Compound	Space group	System	Functional	Remark	Result
Ag-for-Ti substitution at the (011) twin boundary of C54-TiSi₂	-	0.88 solute atoms per nm², with a the shortest axis and c the longest	LAK + Landauer transport	the same calculation in r2SCAN missed its lab check on pure metals' clean boundaries; may not be converged	added area-specific resistance vs. the undoped boundary 0.456 fΩ m²; area-specific resistance 1.27 fΩ m²; average reflection probability R 43.9 %; area-normalized Landauer conductance 0.3453 ×10¹⁵ S/m²
slab model of the tetragonal ZrO₂ (100) surface (P42/nmc, free-standing, 8 cation layers)	-	indexed on a 3.6 × 3.6 × 5.2 Å cell, with 2 H2O taken up on each face per 37 Å² cell	r²SCAN+rVV10	not checked against measurements	mean H₂O–cation bond distance for surface H₂O with 1 cation neighbour 2.30 Å; ⟨q_Bader⟩ of μ_1-H₂O at the surface 0.00 e
layered hexagonal (held flat) Al0.67Sc0.33N with Mg on 2.08% of the cation sites and O on 2.08% of the anion sites	-	stress-free, one quasi-random Al31Sc16MgN47O cell	HSE06 on r²SCAN+rVV10 geometries	not checked against measurements	highest occupied level relative to that of the wurtzite phase, aligned at the anions 1.25 eV; ΔCBM vs. wurtzite, anion alignment -0.51 eV
a-InGaZnO (In:Ga:Zn = 1:3:2) with one O atom replaced by Cl	-	at an O site originally bonded to Ga at 1.89 Å, Zn at 1.99 Å, Zn at 1.99 Å, Zn at 2.00 Å, Fermi level at the conduction band minimum, against ½Cl2 and ½O2	HSE06 (relaxed in HSE06)	a learned potential made the glass; not checked against measurements; one site in one model; includes a lasting rearrangement of the glass	formation energy in charge state +1 2.11 eV
CH/Rh(211)	-	-	optB88-vdW//rev-vdW-DF2	the same calculation in rev-vdW-DF2 missed its lab check	energy of formation from CH₄(g) and H₂(g) 0.65 eV
α-Al2O3	R-3c	Br on O's site, net spin 1 μB at charge 0 and 0 μB at charge -1	r²SCAN	one charge is never the lowest (negative U); from an extrapolated curve; such values missed their lab check	relaxation energy in charge state -1, from the equilibrium geometry of charge state 0 1.42 eV; Huang–Rhys factor for lattice relaxation after the charge-state change 0 → -1, evaluated in charge state -1 20
normal spinel MgAl₂O₄	-	point defect La(Al)	HSE06	-	emission linewidth at room temperature for electron capture by the +1 charge state 0.64 eV
amorphous oxide with a metal composition of In:Ga:Zn = 10:1:1	-	In atom (bonded to 5 O; 3.96 Å from the defect) at an O vacancy (charge +2; the missing O was bonded to 4 In; nearest metals In at 2.1 Å, In at 2.4 Å, In at 2.6 Å, In at 2.6 Å and Zn at 3.4 Å)	r²SCAN	such values missed their lab check, which had only other elements; a learned potential made the glass	¹¹⁵In quadrupolar coupling constant C_Q 388 MHz; asymmetry parameter η of the electric field gradient tensor 0.28
interstitial H near the interface of nitrided SiO2 on the polar faces of 4H-SiC	-	1.2 Å into the amorphous SiO2 from interface 2, the C face, (000-1), of 4H-SiC against nitrided SiO2, bonded to 1 N at charge +1, bonded to 1 O at charge -1	TASK	one site in one model; a metastable level in HSE06; the H stays a proton, with its electrons on the stack's own atoms; its depth differs with its charge; the same calculation in HSE06 missed its lab check	(+1/0) charge transition level above the VBM of 4H-SiC 1.61 eV
Nb	Im-3m	in shear on (001) along [100], other stresses relaxed	r²SCAN	the structure may change to another form before the highest stress	lowest phonon frequency on a small supercell's q-grid at shear strain γ = 29.8% (zone-center acoustic modes omitted, negative for an unstable mode) 2.23 THz
amorphous InGaZnO₄ with a low mass density of 4.75 g cm⁻³	-	O atom (bonded to 1 In and 2 Ga; 2.49 Å from the defect) at interstitial H (charge -1; as H on metal; nearest metals Zn at 1.6 Å, In at 2.1 Å, Zn at 2.1 Å, Ga at 3.0 Å and In at 3.2 Å)	r²SCAN	such values missed their lab check; a learned potential made the glass; usually not the lowest form at this charge	¹⁷O NMR quadrupolar coupling parameter C_Q 4.91 MHz; asymmetry parameter η of the electric field gradient tensor 0.23
a rearranged form of amorphous HfO2 with F, after adsorbing 5.0 HF per nm²	-	1.20 nm² cell	r²SCAN+rVV10	a rebuilt layer, which a real surface needn't reach; one patch of a glass that a learned potential made	broken back-bond count per simulation cell 9